## hydroxylated (0001) surface of α-Al2O3 with a bridging OH density of 15.3 nm⁻², surface Al atom (bonded to 5 O, and to O of the adsorbate; 0.9 Å below the adsorbate-free surface's top heavy atom) beside the adsorbed product of the step OH* + MeSO3H → O3SMe* + H2O, coverage 0.73 per nm²
r2SCAN ΔSCF on r2SCAN+rVV10 geometries results
remark: its lab check passed, but had no case like this; its calibration, in a metal, may not carry over; the product may have lower forms
BE(Al 2p3/2) relative to E_vac of the surface prior to adsorption (single-line experimental calibration): 77.83 eV